We ran DFT-PBEsol on rhombohedral BaTiO3 (R3m) and found that its static dielectric constant κ is 49.3. As measured, it has a static permittivity of 500 (trigonal perovskite, 173 to 203 K, approximate, below 100 MHz).

We ran revPBE+D3(BJ) on SnCdAgMg (F-43m) and found that its volume per atom is 20.7 Å3/atom.

When a sheet of GaS (-1.2% biaxial strain in its plane) is calculated with DFT-PBE, the E<sub>vac</sub> − E<sub>VBM</sub> is 6.27 eV.

We ran DFT-PBE on CuO (P4<sub>2</sub>/mmc) (+4.5% shear deformation between [110] and [001]) and found that its lowest zone-center optical phonon frequency (negative if imaginary) is 172.1 1/cm.

We ran DFT-PBEsol on a two-dimensional (2D) nanosheet of GeS and found that its lowest zone-center optical phonon frequency (negative if imaginary) is 84.62 1/cm.

We ran DFT-PBE on a sheet of HfZrSiGeTe8 (+2% uniaxial strain along a shortest lattice vector) and found that its hole effective mass m<sub>h</sub>* harmonically averaged over directions is 0.226 m₀, its strain energy per atom is 2.870 meV atom⁻¹ and its 2D uniaxial stress σ (positive in tension) is 1.224 N/m.

When ordered YSc<sub>0.5</sub>In<sub>0.5</sub>N<sub>2</sub> (C2/m) ((100)-plane biaxial strain: -1%) is calculated with DFT-PBE (remark: without LO-TO splitting), the top zone-centre optical mode is 566 1/cm.

When ordered Zn<sub>2</sub>Ge<sub>0.5</sub>Si<sub>0.5</sub>O<sub>4</sub> (I-4) is calculated with rigid-ion Morse (force field), the volume per atom is 11.7 Å3/atom.

We ran HSE03 on Li2FeTe2 (P-4m2) (remark: not the ground state) and found that its magnetization M is 0.80 Bohr magnetons per atom.

We ran WC on a sheet of MoO3 and found that its computed minimum direct band gap is 2.320 eV.

We ran DFT-PBE on VNbN<sub>2</sub> (Pmma) and found that its enthalpy of formation is -1.08 eV/atom.

We ran DFT-PBE on BaPbTiSnO6 (P42/mmc) (-2.4% uniaxial strain along [001]) and found that its strain energy per atom is 5.646 meV atom⁻¹ and its uniaxial stress σ (positive in tension) is -5.605 GPa.

When ordered Hf<sub>0.8</sub>Zr<sub>0.2</sub>S<sub>0.4</sub>Se<sub>1.6</sub> (P-3m1) (1.5 GPa) is calculated with PBE+D3(BJ) (remark: doubtful: the gap is so narrow that the bands may be crossed or inverted), the computed minimum direct band gap is 1.072 eV.

We ran WC on ordered Ba<sub>0.5</sub>Sr<sub>0.5</sub>TiO<sub>3</sub> (P4mm) ((001)-plane biaxial strain: +3%) and found that its computed energy gap is 1.67 eV. Measurements on Ba0.5Sr0.5TiO3 (alloy, Pm-3m) find an optical gap of 3.2 eV (film, spin-coated at 8000 rpm on Si(100), annealed 850 C, reflectance Tauc plot).

We ran DFT (LDA) on Mn2AuAl (P4/mmm) (on the lattice of Mn2AuZn) and found that its magnetization M is 0.00 Bohr magnetons per atom.

When CsTe<sub>2</sub>O<sub>6</sub> (R-3m) is calculated with DFT (LDA) (remark: doubtful: it includes the strain energy of another functional's geometry), the enthalpy of formation is -1.56 eV/atom.